First-principles data

With HSE06 on r²SCAN+rVV10 geometries, we obtain for polar o-ZrO2 co-doped on the cation sublattice with La (12.5%) and Mo (6.25%) (unstressed, one Zr26La4Mo2O64 SQS, +P to −P along the lowest unconstrained path located, 32 f.u. switched) a calculated energy gap (at the transition state) of 3.2 eV. Calculations on zinc blende AlN with As on 2.08% of the anion sites (fully relaxed Al48N47As supercell) with HSE06 on r²SCAN+rVV10 geometries (remark: this method missed its lab check) yield a calculated energy gap (counting any defect levels) of 3.2 eV.